Simulation summary

Pb4ZnCdSn2Te8 in I4/mmm by vdW-DF-cx (remark: doubtful: the cell and its end members may not have kept one structure) => excess enthalpy over a mechanical mixture of P4/mmm Pb2CdSnTe4 and P4/mmm Pb2ZnSnTe4 -0.737 meV/atom